film of Sr on BeTe(110) by r²SCAN with HSE06 band edges (remark: this method failed a lab check: a barrier's change between two contacts on one III–V crystal; this method failed a lab check: a barrier's change between two nitrides or other such compounds on Si or Ge) -> ΦBn 1.04 eV, ΦBp 1.37 eV